Computed values

* a parallel bilayer of PtS2 in AbC BcA stacking, sites lettered from the bottom, anions in capitals: HSE06-D3(BJ) on r²SCAN+rVV10 geometries (remark: not checked against measurements; sensitive to the layer spacing, which this method didn't relax) energy relative to AbC AbC stacking 61.06 meV per unit cell
* parallel bilayer of ZrSe2 with its upper layer shifted 5/6 of the cell's long diagonal from AbC CaB stacking, sites lettered from the bottom, anions in capitals, AbC AbC is at 1/3: r²SCAN+rVV10 (remark: not checked against measurements) energy relative to AbC AbC stacking 59.57 meV per unit cell, interlayer spacing between the facing atomic planes 3.472 Å
* parallel bilayer of HfS2 on ZrS2 midway between AbC AbC and AbC BcA stacking, sites lettered from the bottom, anions in capitals, strained to a common lattice: rev-vdW-DF2 (remark: not checked against measurements; sensitive to the choice of valence shells) energy relative to AbC AbC stacking 26.96 meV per unit cell, interlayer spacing between the facing atomic planes 3.086 Å
* a parallel bilayer of SnS2 on ZrS2 midway between AbC AbC and AbC BcA stacking, sites lettered from the bottom, anions in capitals, strained to a common lattice: DFT (LDA) (remark: not checked against measurements) energy relative to AbC AbC stacking 27.95 meV per unit cell, interlayer spacing between the facing atomic planes 2.930 Å, electrostatic potential step (vacuum above minus below) -2.0 mV
* parallel heterobilayer of PtSe2 on HfSe2 with AbC BcA stacking, sites lettered from the bottom, anions in capitals, strained to a common lattice: HSE06-D3(BJ) on r²SCAN+rVV10 geometries (remark: not checked against measurements; sensitive to the layer spacing, which this method didn't relax) energy relative to AbC AbC stacking 42.84 meV per unit cell